hexagonal WTaCN in P-6m2, No. 187 by r²SCAN -> ΔHf -0.62 eV atom⁻¹